anatase-type SnO2 (I41/amd) was studied in B1WC, where its theoretical band gap equals 3.2 eV. In experiments on SnO2 (P42/mnm), the band gap is 3.5 eV (n-type electrode).

La6BiPSe4 (C2/m) was studied in r2SCAN meta-GGA, where its volume per atom equals 30 Å³/atom.

Cs2HSeI (P2_1/m, no. 11) was studied in DFT-LDA (remark: doubtful: it includes the strain energy of another functional's geometry), where its formation energy from the elements equals -1.2 eV/atom.

Within rSCAN, Sn3WS3Se5 (P3m1, no. 156) (remark: doubtful: it includes the strain energy of another functional's geometry) is found to have a formation energy from the elements of -0.4 eV/atom.

Within r2SCAN+D3(BJ), CdI2-type silicon disulfide (+2.25% uniaxial strain along [11-20]) is found to have an a-axis lattice constant of 3.279 Å, a c-axis lattice parameter of 5.818 Å, a ρ of 2.789 g/cm^3, a mean distance to the closest neighbouring atom of 2.284 Å, a shortest S–neighbor distance in the first coordination shell of 2.284 Å and a longest S bond length in the first coordination shell of 2.322 Å. Measurements on unstrained SiS2 (orthorhombic, Ibam) find a density of 2.04 g/cm³.

Within GGA-PBEsol, SrLaAgCu (F-43m) (remark: without LO-TO splitting) is found to have a highest Γ-point phonon frequency of 126 cm⁻¹.

Within WC, vanadium monocarbide (VC) (Cmcm, no. 63) is found to have an average DOS within approximately ±0.2 eV of the Fermi level of 0.505 states/eV per atom and a mean Fermi speed of 4.579 10⁵ m/s.

Within r2SCAN meta-GGA, Hg3CdBeTe5 (P1, no. 1) is found to have a me* of 0.05 m₀.

Within GFN1-xTB (tight binding), B4P2AsSb (Amm2) is found to have a lowest zone-center optical phonon frequency (negative if imaginary) of 94.23 cm⁻¹.

CaMgIn4O8 (Pm) was studied in r2SCAN+D4, where its theoretical band gap equals 2.2 eV.

Zn2NbTi3 (P4/mmm, no. 123) was studied in HSEsol, where its volume per atom equals 16 Å³/atom.

LaY4 (I4/m) was studied in rVV10, where its average DOS within approximately ±0.2 eV of the Fermi level equals 1.698 states/eV per atom.

Within DFT-LDA, BiSb3Se6 (Pm, no. 6) (remark: doubtful: it includes the strain energy of another functional's geometry) is found to have a formation energy from the elements of -0.3 eV/atom.

InAg2Lu (I4/mmm, no. 139) was studied in LDA+U, where its average DOS within approximately ±0.4 eV of the Fermi level equals 0.329 states/eV per atom.

Within GGA-PBEsol, Ga2CuAuO4 (P-6m2, no. 187) (at 8 GPa) is found to have a lowest zone-center optical phonon frequency (negative if imaginary) of 44.33 cm⁻¹.

Within GGA-PBEsol, L12 FePt3 (Pm-3m) (+1.6% biaxial strain in the (001) plane) (remark: not the ground state) is found to have a lowest zone-center optical phonon frequency (negative if imaginary) of 97.69 cm⁻¹.

Al7As2Sb5 (R3m, no. 160) was studied in BEEF-vdW, where its harmonic mean of the directional hole effective masses equals 0.228 m₀.

Within MS-B86bl, BiMn2 (P4/nmm, no. 129) (remark: not the ground state; doubtful) is found to have a volume per atom of 20 Å³/atom.

CdRb2F2Cl2 (I4/mmm, no. 139) (at 4.5 GPa) was studied in r2SCAN meta-GGA, where its static εr equals 5.

Within TM, Ir2TaZr5 (P-4m2, no. 115) is found to have a theoretical band gap of 0.0 eV.

SnHgLi2SeTe3 (Cm, no. 8) was studied in DFT-LDA, where its harmonic mean of the directional hole effective masses equals 0.235 m₀.

Within MACE-MPA-0 (machine-learned potential), In2GeO (R-3m, no. 166) is found to have a formation energy from the elements of -0.6 eV/atom.

Within PET-OMat-S (machine-learned potential), Lu2N (I41/amd) is found to have a G_VRH of 54.20 GPa, a Hill-averaged Young's modulus of 135.4 GPa, an elastic stiffness constant C11 of 176.4 GPa, an elastic stiffness constant C12 of 60.81 GPa, an elastic stiffness constant C13 of 54.18 GPa and an elastic stiffness constant C33 of 128.0 GPa.

Within GGA-PBEsol, barium zincate (BaZnO2) (P3_121, no. 152) (-3% uniaxial strain along [1-100], other dimensions held) is found to have a lowest zone-center optical phonon frequency (negative if imaginary) of 71.18 cm⁻¹.

Within SevenNet-l3i5+D3(BJ) (machine-learned potential), Ge2SSe3 (Cm, no. 8) (-1.2% biaxial strain in the (001) plane) (remark: doubtful: it relaxed to a cell whose proportions differ from the given one's by over 8%; without LO-TO splitting) is found to have a highest Γ-point phonon frequency of 393 cm⁻¹.

Within GGA-PBEsol, In2Pd2Sc (P-3m1, no. 164) (remark: without LO-TO splitting) is found to have a highest Γ-point phonon frequency of 222 cm⁻¹.

Within OFR2, ZnCdMg2Se4 (P-4m2, no. 115) is found to have a theoretical band gap of 1.9 eV.

CdBe3Te4 (P-43m, no. 215) was studied in AM05, where its theoretical Eg^dir equals 1.879 eV.

Within HSE06 hybrid DFT, PdV5 (Cmmm, no. 65) (-1.5% uniaxial strain along [001]) is found to have a volume per atom of 13 Å³/atom.

Within GGA-PBEsol, PtK2SeS (C2/c, no. 15) (remark: doubtful: two programs disagree under PBEsol) is found to have a harmonic mean of the directional hole effective masses of 1.325 m₀.

Within mBEEF, ZrSi3C4 (P-4m2, no. 115) is found to have a formation energy from the elements of -0.2 eV/atom.

Within GGA-PBEsol, La4Sr2BaO9 (R3, no. 146) is found to have a me* of 0.54 m₀.